DFT results

Formula	Symmetry	System	Method	Remark	Result
ZrTi₂Se₆	C2/m	-	r²SCAN+rVV10	-	nearest-neighbour bond length d(Ti–Se) 2.53 Å; nearest-neighbour bond length d(Zr–Se) 2.66 Å
Pd₂PtCu₂	Cmmm	-	DFT-r2SCAN	-	ΔH_f -0.04 eV atom⁻¹
CdC₂O₂N₂H₆I₂	P1̄	-	r²SCAN+rVV10	-	electron density-of-states effective mass 2.8 m_e; electron effective density of states (Nc) at 300 K 1.2e+20 cm^-3; energy separation to the next conduction band 0.48 eV; hole effective mass m_h* 0.92 m_e; m*_DOS,h 5.5 m_e; N_V (300 K) 3.2e+20 cm^-3
ZrTaP	Pnma	-	DFT-r2SCAN	-	modulus of rigidity 110 GPa; Young's modulus 276 GPa; Poisson's coefficient ν 0.26; theoretical density 9.90 g/cm3; modulus of hydrostatic compression 190 GPa; universal elastic anisotropy (A_U) 0.36
C₁₂H₂₀N₁₂Na₂NiO₁₈	P1̄	-	r²SCAN+rVV10	-	cell volume per atom 8.9 Å³/atom
Y₂HfZn₆	P6/mmm	-	DFT-r2SCAN	-	zinc electric field gradient (V_zz) 6.89 ×10²¹ V/m²; quadrupole asymmetry parameter for zinc 0.03; absolute value of the nuclear quadrupole coupling constant of zinc 20.3 MHz; highest pure quadrupole resonance frequency of zinc 6.10 MHz
C8H14O5	P21	-	DFT-HSE06	-	calculated E_g 6.95 eV
RaTlBi	P3m1	-	r²SCAN+rVV10	-	effective mass of electrons in the (001) plane 0.23 m_e; m_e* along c 0.73 m_e
Sr₂CuRhO₆	I4/m	-	DFT-r2SCAN	-	cell volume per atom 12.0 Å³/atom
SrGdAuSe₃	Cmcm	Mössbauer hyperfine parameters of 155Gd	r²SCAN+rVV10	-	Gd IS (vs. SmPd₃ source) 0.59 mm/s; quadrupolar coupling constant at the Gd nucleus 2.19 mm/s; gadolinium electric field gradient (V_zz) 4.97 ×10²¹ V/m²; quadrupole asymmetry parameter for gadolinium 0.41
Y4Cu3Ga	R-3m	-	DFT-r2SCAN	-	reflectance dip wavelength 500 nm; reflectivity at the dip 39 %
Cs₂Hg₂PtBr₈	C2/m	-	r²SCAN+rVV10	-	cesium electric field gradient (V_zz) -5.58 ×10²¹ V/m²; quadrupole asymmetry parameter for cesium 0.70; absolute value of the nuclear quadrupole coupling constant of cesium 0.463 MHz; highest pure quadrupole resonance frequency of cesium 0.094 MHz
BaAl	R3̄m	-	r²SCAN+rVV10	-	reflectance at 450 nm 42 %; reflectance at 550 nm 45 %; reflectance at 633 nm 47 %; reflectance at 650 nm 46 %
La₂Pt₃P	Fmmm	-	DFT-r2SCAN	-	nearest-neighbour bond length d(Pt–P) 2.36 Å; nearest-neighbour bond length d(La–Pt) 3.17 Å
C12H8CoN4	C2/c	-	r²SCAN+rVV10	-	band-gap shift per unit pressure -9.3 meV/GPa; calculated dE_g/d ln V 0.08 eV; calculated hydrostatic deformation potential of the lowest direct gap (dE/d ln V) 0.23 eV; relative change in magnetic moment per unit volumetric strain, (dM/M)/(dV/V) 0.02; modulus of hydrostatic compression 8.7 GPa
C7H10N2O6	C2/c	-	r²SCAN+rVV10	-	cell volume per atom 8.1 Å³/atom
C8H8N8S2Zn	P-1	-	r²SCAN+rVV10	-	convex hull distance ΔE_hull 228 meV/atom; E_coh 4.70 eV atom⁻¹; theoretical density 1.82 g/cm3
ErMgInS₄	Imma	-	DFT-r2SCAN	4f levels left out	convex hull distance ΔE_hull 18 meV/atom; theoretical density 4.47 g/cm3
YFeF₆	Fm3̄m	-	r²SCAN+U	-	band-gap shift per unit pressure -2.7 meV/GPa; calculated dE_g/d ln V 0.25 eV; calculated hydrostatic deformation potential of the lowest direct gap (dE/d ln V) 0.22 eV; relative change in magnetic moment per unit volumetric strain, (dM/M)/(dV/V) 0.01; modulus of hydrostatic compression 92.8 GPa
ordered Ba₀.₅Sr₀.₅BeCl₄	R3̄	-	r²SCAN+rVV10	-	⟨V_Bader⟩(Ba) 27.5 Å³; ⟨V_Bader⟩(Sr) 19.1 Å³; ⟨V_Bader⟩(Be) 1.8 Å³; ⟨V_Bader⟩(Cl) 30.0 Å³
Pd₈CuP₂	C2/m	-	DFT-r2SCAN	-	maximum ρλ over the transport axes 17.5 ×10⁻¹⁶ Ω m²
δ-ZrH2	Fm-3m	-	DFT-r2SCAN	-	nearest-neighbour bond length d(Zr–H) 2.08 Å
Ba₂Mn₂NpN₆	R3̄m	-	DFT-r2SCAN	-	nearest-neighbour bond length d(Mn–N) 1.71 Å; nearest-neighbour bond length d(Np–N) 2.18 Å; nearest-neighbour bond length d(Ba–N) 3.02 Å
BaCaTe2	C2/m	-	DFT-HSE06	-	calculated direct gap E_g^dir 2.63 eV; calculated electronic band gap E_g with SOC included 1.90 eV; calculated direct band gap with SOC 2.44 eV
PdPoI2	P21/m	-	r²SCAN+rVV10	-	calculated E_g 0.14 eV
Fe₅CoPt₂	I4/mmm	-	DFT-r2SCAN	-	N(E_F) with SOC 0.59 per eV per atom; cohesive energy per atom with spin-orbit coupling (SOC) 4.93 eV atom⁻¹
Sc₃TaNb₂C₆	C2/m	-	DFT-r2SCAN	-	Re ε_r at 633 nm wavelength 3.4; imaginary relative permittivity (2nk) at 633 nm 16
PbNiSi2O6	C2/c	-	r²SCAN+U	-	nearest-neighbour bond length d(Si–O) 1.60 Å; nearest-neighbour bond length d(Ni–O) 2.07 Å; nearest-neighbour bond length d(Pb–O) 2.40 Å
TaPt	P4/mmm	-	DFT-r2SCAN	-	bandwidth of hyperbolic dispersion 0.00 eV; average imaginary part of the interband relative permittivity (800–2500 nm) 24
C₁₂H₁₉Cl₃N₂O	P1	-	r²SCAN+rVV10	-	electron density-of-states effective mass 11 m_e; electron effective density of states (Nc) at 300 K 9.4e+20 cm^-3; energy separation to the next conduction band 0.09 eV; hole effective mass m_h* 10 m_e; m*_DOS,h 6.6 m_e; N_V (300 K) 4.2e+20 cm^-3
Li₂BaIn₂Sn₂	R3̄m	Mössbauer hyperfine parameters of 119Sn	DFT-r2SCAN	-	chemical isomer shift of tin relative to SnO₂ or CaSnO₃ 2.09 mm/s; tin quadrupole splitting Δ 0.92 mm/s; tin electric field gradient (V_zz) -11.2 ×10²¹ V/m²; quadrupole asymmetry parameter for tin 0.00
Pa₂SeCl₈	C2/m	-	r²SCAN+rVV10	-	calculated E_g 1.79 eV